Rb2CdCl2Br2 (I4/mmm), (001) surface, 8.4 Å film; r²SCAN+D4; calculated lowest direct band-gap energy E_dir: 3.900 eV
trigonal AlB3P2As2(11-20) (P3m1, #156), 8.4 Å thick film; HSE06; calculated lowest direct band-gap energy E_dir: 1.305 eV
monoclinic CdZn4Se2Te3 (Cm, #8); vdW-DF2; calculated lowest direct band-gap energy E_dir: 0.544 eV
tetragonal La2Hf2O5Se2 (I4/mmm, #139); HSE06; calculated lowest direct band-gap energy E_dir: 2.759 eV